Compound & Symmetry & System & Method & Remark & Result \\
\hline
the gas-phase reaction HfCl3(NEtMe) → HfCl2(NEtMe) + Cl & - & - & ωB97M-V//PBE0-D3(BJ) & not checked against measurements & BDE_298 515.6 kJ/mol; ΔG_rxn at 298 K and 1 bar 476 kJ/mol; ΔG_rxn at 500 K and 1 bar 448 kJ/mol; ΔG_rxn at 700 K and 1 bar 421 kJ/mol \\
transition state of the gas-phase reaction Si(CH3)3(N(CH3)2) + Si(OH)(CH3)(OSiH3)2 → Si(CH3)(OSiH3)2(OSi(CH3)3) + HN(CH3)2 & - & singlet path; second reactant: a molecular model of a silanol beside a methyl; surface modeled: a low-k organosilicate & ωB97X-D3(BJ) & - & length of the developing hydrogen–nitrogen bond 1.05 Å; Mayer bond order (MBO) of the H–N bond being formed 0.82 \\
all-amorphous HfO₂-on-InGaZnO₄ stack & - & Ga atom (bonded to 3 O at 1.91 to 2.00 Å and 1 In at 2.96 Å; 1.6 Å from the defect's centre; 6.6 Å into the amorphous InGaZnO4 from the interface) at an O vacancy (charge 0; 6.5 Å into the amorphous InGaZnO4 from the interface) in a stack & HSE06 ΔSCF & atoms' shifts narrowly missed their lab check; one small model of the interface & Ga 2p core-electron binding energy shift (ΔCEBE), zeroed at the interior average of the amorphous InGaZnO₄ film without the defect -0.18 eV \\
TaN & P-6m2 & Mo on Ta's site, rich limits set by the pure elements or spontaneous vacancies, ignoring other compounds & r²SCAN & not checked against measurements & heat of solution of bulk molybdenum at the Ta-rich limit 1.52 eV; heat of solution of bulk molybdenum at the N-rich limit -1.14 eV \\
gas-phase reaction Pd(CO)4 → Pd(CO)3 + CO & - & - & CCSD(T)//PBE0-D3(BJ) & not checked against measurements & BDE_298 42.4 kJ/mol \\
the aqueous cleavage of the Ga-O bond of Ga(OH)2(H2O)-OGa(OH)2(H2O) (a cluster model of Ga2O3) by HBr & - & 3 further explicit waters, etchant at 1 mol/L, its parts already together, a path on which the metal first binds the new group & ωB97M-V/SMD//B3LYP-D4 & this method missed its lab check; the change with temperature is unreliable; the metal has fewer neighbors than in many solids, so may react far more easily than its film; the metal may hold too few waters; ωB97M-V's barriers on metals are below measured ones; forms with a further bridge, which can be much lower, were left out & overall free-energy barrier ΔG‡ (80 °C, largest climb from the reactants or any earlier minimum) 35.0 kJ/mol; log10(k_Eyring/s⁻¹) per bond at 80 °C with 1 mol/L pre-associated etchant 7.7 \\
monoclinic hafnium(IV) oxide & - & Hf-site Hg, net magnetization 0 μB (q = 0), 1 μB (q = -1) & DD-r2SCAN & a lower electronic state was found; the carrier changes its orbital on the way; one vibration describes it poorly; the host also self-traps holes; such barriers missed their lab check, and real ones can be far lower & classical hole capture barrier at charge -1 from the configuration coordinate diagram 0.00 eV \\
gaseous SiHF & - & name: fluorosilylene & binary-encounter-Bethe (BEB) theory on Hartree-Fock orbitals with an ωB97M-V threshold & not checked against measurements & electron energy at the ionization cross section maximum 72 eV \\
the reaction Si2H6* + I* → SiH3SiH2* + HI* on Si-terminated TaSi2(10-12) precovered with 6.5 I per nm² & - & 1.53 nm² cell & harmonic transition-state theory on rev-vdW-DF2 & this method missed its lab check on clean surfaces' barriers; the surface itself rearranges; an adsorbed state may be short-lived; the barrier may be too high, as the path starts above the reactants' lowest state; the layer rearranges into a higher form than its reference, and a lower one may exist; the search may have missed a lower arrangement of the layer; only an estimate, as no saddle converged & base-10 logarithm of the per-site forward rate constant in s⁻¹ at 200 °C and unit coverages -18.1; base-10 logarithm of the per-site forward rate constant in s⁻¹ at 300 °C and unit coverages -13.2; base-10 logarithm of the per-site forward rate constant in s⁻¹ at 400 °C and unit coverages -9.8; log10 of the reverse rate constant in s⁻¹ at 300 °C, per site at unit coverages -6.1 \\
Mo_i in Si-rich a-SiN:H with 13 at.% H & - & charge state q = +1, arithmetic mean over cells & r2SCAN+rVV10 on r2SCAN geometries & not checked against measurements; the glass is a bond-switching model; an electronic state is unsure & barrier to diffuse 10 Å from its lowest-energy site 3.21 eV \\
alpha-quartz silicon(IV) oxide & - & Si-site C, net magnetization 1 μB (q = -1), 0 μB (q = -2) & HISS & it has rearranged away from the named sites; one charge is never the lowest (negative U); the same atoms are lower as another defect; such values missed their lab check & reorganization energy in charge state -1, from the optimized geometry of charge state -2 2.19 eV; SHR in charge state -1, from the geometry of charge state -2 58; effective vibrational quantum ħΩ at charge -1 along the generalized coordinate Q between charge states -1 and -2 33 meV; reorganization energy in charge state -2, from the optimized geometry of charge state -1 2.12 eV; SHR in charge state -2, from the geometry of charge state -1 48; effective vibrational quantum ħΩ at charge -2 along the generalized coordinate Q between charge states -1 and -2 39 meV \\
α-aluminum(III) oxide & R3̄c & Al-site Ta, minimum-energy configuration at every charge state & r²SCAN & the supercell may bias an open shell's anisotropy; not checked against measurements & strain derivative of the formation energy in charge state 0 under tensile biaxial strain in the (001) plane -289 meV/%; ∂E_form/∂ε for [100] uniaxial loading with free lateral relaxation, tensile strain positive, charge 0 -102 meV/% \\